Simulation summary

Task: estimate the optB88-vdW result for a tungsten-for-tantalum substitution in KLa2TaO6 [R3] (sublattice concentration 1/4).
Answer: net μ_spin per cell 1 μ_B and highest spin moment of any atom 0.535 μ_B